{"formula": "LaTi2Zn", "sg": "P4/mmm, tetragonal", "xc": "optB88-vdW", "mean Fermi velocity [10⁵ m/s]": 2.629}
{"formula": "Pd3Ag", "sg": "Pm-3m, cubic", "xc": "DFT-PBEsol", "remark": "doubtful", "mean Fermi velocity [10⁵ m/s]": 3.127}
{"formula": "VNi3", "sg": "I4/mmm", "case": "on the lattice of TaNi3", "xc": "LAK", "mean Fermi velocity [10⁵ m/s]": 2.877, "spin polarisation near the Fermi level [%]": 14.07, "largest spin moment on one atom [μB]": 0.451}
{"formula": "CuAg3", "sg": "P-6m2, hexagonal", "xc": "LDA+SOC", "remark": "doubtful", "mean Fermi velocity [10⁵ m/s]": 12.01}
{"formula": "ZrZnSb2", "sg": "Amm2, orthorhombic", "xc": "MS-PBEl", "remark": "doubtful", "mean Fermi velocity [10⁵ m/s]": 5.446}
{"formula": "Au2SbTe", "sg": "P-6m2, hexagonal", "xc": "DFT-r2SCAN", "remark": "doubtful", "mean Fermi velocity [10⁵ m/s]": 9.007}
{"formula": "PtAg3", "sg": "Pm-3m, cubic", "case": "external pressure of 4 GPa", "xc": "WC", "mean Fermi velocity [10⁵ m/s]": 8.222}
{"formula": "ScIn2Al", "sg": "P4/mmm, tetragonal", "xc": "DFT-PBEsol", "remark": "doubtful", "mean Fermi velocity [10⁵ m/s]": 5.724}